## Sr2Pb4Te3Se3 [C2/m]
GGA-PBEsol results
V/N: 32 Å³/atom